Calculated properties

Within optB88-vdW//r²SCAN+rVV10, the reaction C4H4N* + H2 → pyrrole + H* at a full inhibitor layer of pyrrole (bound by pyrrole → C4H4N* + ½ H2; 3.9 per nm²) on bare TiN(100) (1.78 nm² cell) (remark: r2SCAN+rVV10 missed its lab check on layers' densities and losses; a lower path may exist; includes a rearrangement of the surface) is found to have an activation barrier (from the adsorbed state) of 0.91 eV.
The reaction O-H* + Y(MeCp)3 → O-Y(MeCp)2* + MeCpH (Y(MeCp)3 = tris(methylcyclopentadienyl)yttrium) on amorphous HfO2 with 6.7 OH per nm² (1.19 nm² cell) was studied in r²SCAN+rVV10 (remark: this method missed its lab check on barriers; a lower path may exist; crowded by its periodic images; one patch of a glass that a learned potential made), where its activation barrier (from the adsorbed state) equals 0.66 eV.